First-principles data

Ta-Nb-Sn compound TaNb14Sn (P4/mmm), neutral V_Nb (site 1 of 5), 32-atom cell, from the pure elements
functional: PET-OMAD-S (machine-learned potential)
formation energy E_f: 2.7 eV

Ge4Si (Cm), P substituting for Si (site 2 of 2), 1 in 6
functional: HSE06
computed largest gap near EF: 0.802 eV
computed energy gap between occupied and unoccupied states: 0.000 eV
measured: undoped Ge0.8Si0.2 (alloy, Fd-3m): band gap = 0.86 eV (single crystal)

Sr4As2Te (I41/amd), neutral As vacancy, 28-atom cell
functional: r2SCAN
remark: doubtful
total magnetic moment per cell: 0.500 μ_B
maximum atom-resolved spin moment: 0.015 μ_B

Cd3ZnS2Te2 (P3m1), (11-20) surface, 10.7 Å film
functional: PBEsol
specific surface energy: 0.2 J/m^2

B1 cadmium selenide, Co_Cd, 1 in 16
functional: HSE06
remark: doubtful: it includes the strain energy of another functional's geometry
energy of substitution: 1.6 eV

calcium thallium iodide CaTlI3 (P21/m), freestanding sheet, 1 layer
functional: SOGGA
ionization energy: 5.9 eV

barium iridium oxide Ba3IrO6 (C2/m), (010) surface, 9.0 Å film
functional: HSE06
remark: not the ground state; doubtful: it includes the strain energy of another functional's geometry
specific surface energy: 0.9 J/m^2

CoPt2Cu2 (R-3m)
functional: PBEsol
remark: without LO-TO splitting
ω_max(Γ): 253 1/cm

Ni-Co compound Ni5Co6 (C2/m)
functional: PBEsol
net spin moment: 1.2 μB per atom

Mg-In-Ga compound Mg6In8Ga (R-3)
functional: OFR2
computed VBM–CBM gap: 0.0 eV

TlMnAsI6 (P312)
functional: PBEsol
softest optical mode frequency at q = 0 (negative if unstable): 23.09 1/cm

stannite Cu2CdSiTe4
functional: HSE06
computed largest gap near EF: 1.269 eV
computed energy gap between occupied and unoccupied states: 1.269 eV

mercury(II) molybdate (C2/c), neutral Mo_Hg, 24-atom cell
functional: HSE06
computed largest gap near EF: 1.403 eV
computed energy gap between occupied and unoccupied states: 0.000 eV
total magnetic moment per cell: 2.001 μ_B
maximum atom-resolved spin moment: 2.398 μ_B

magnesium orthosilicate (Cmc21), H_O (site 1 of 4), 1 in 24
functional: DD-r²SCANH
computed largest gap near EF: 4.870 eV
computed energy gap between occupied and unoccupied states: 3.496 eV
total magnetic moment per cell: 1 μ_B
maximum atom-resolved spin moment: 0.137 μ_B
measured: undoped Mg2SiO4 (forsterite, Pnma): band gap = 7.8 eV

silver arsenide Ag8As (I4/mmm)
functional: PBEsol
remark: without LO-TO splitting
ω_max(Γ): 152 1/cm

zirconium tin oxide ZrSnO4 (I-4m2), (100) surface, 4.0 Å film
functional: HSE06
ionization energy: 8.8 eV